DFT results

Cu$_4$BaSb$_2$ in Cmmm by PBEsol -> lowest zone-center optical phonon frequency (negative if imaginary) -52.02 1/cm
SnTiS$_2$Se$_2$ in Pm, at 4 GPa by rVV10 -> lowest zone-center optical phonon frequency (negative if imaginary) 62.81 1/cm
MgCd$_5$S$_5$Se in P3m1 by PBEsol -> lowest zone-center optical phonon frequency (negative if imaginary) 25.42 1/cm, average κ$_L$ at 300 K 8.817 W/(m K), lattice thermal conductivity κ$_⊥$ (normal to c) at 300 K 9.927 W/(m K), isotopically pure lattice thermal conductivity κ$_{pure}$ at 300 K, averaged over x, y and z 9.125 W/(m K)
TiMoSiGe$_3$ in C2, -1.5% biaxial strain parallel to (010) by PBEsol -> lowest zone-center optical phonon frequency (negative if imaginary) 125.6 1/cm
Au$_2$C in P6$_3$/mmc, fixed Au$_2$B cell by r2SCAN -> lowest zone-center optical phonon frequency (negative if imaginary) -38.45 1/cm
HgCdSTe in R3m, -2.4% biaxial strain parallel to (10$\bar{1}$0) by r2SCAN -> lowest zone-center optical phonon frequency (negative if imaginary) 10.40 1/cm
Pb2SnSTe2 in P3m1, -0.8% biaxial strain in the (0001) plane by r2SCAN -> lowest zone-center optical phonon frequency (negative if imaginary) 33.81 1/cm
NaLiPdF6 in P312 by SevenNet-0 (machine-learned potential) -> lowest zone-center optical phonon frequency (negative if imaginary) 110.7 1/cm
SrYAuS3 in Cmcm by MACE-MPA-0 (machine-learned potential) -> lowest zone-center optical phonon frequency (negative if imaginary) 22.58 1/cm
Pd$_5$ZnAs in P4/mmm by r2SCAN -> lowest zone-center optical phonon frequency (negative if imaginary) 84.86 1/cm
BiBr$_3$ in C2/m, +1% biaxial strain parallel to (001) by rVV10 -> lowest zone-center optical phonon frequency (negative if imaginary) 32.64 1/cm
CuMoNbTi in F$\bar{4}$3m by HSE06 -> lowest zone-center optical phonon frequency (negative if imaginary) 176.9 1/cm
NiAs-type BaO in P6$_3$/mmc, -3% biaxial strain parallel to (11$\bar{2}$0) by rigid-ion Morse (force field) -> lowest zone-center optical phonon frequency (negative if imaginary) 88.93 1/cm
ZnCuIr$_2$ in P4mm by r2SCAN+rVV10 -> lowest zone-center optical phonon frequency (negative if imaginary) 114.1 1/cm
Ga$_4$InAs$_5$ in Imm2 by r2SCAN -> lowest zone-center optical phonon frequency (negative if imaginary) 55.41 1/cm, average κ$_L$ at 300 K 21.11 W/(m K), isotopically pure lattice thermal conductivity κ$_{pure}$ at 300 K, averaged over x, y and z 21.33 W/(m K)
Ga$_2$InTe$_2$Se in Cm by rVV10 -> lowest zone-center optical phonon frequency (negative if imaginary) 32.29 1/cm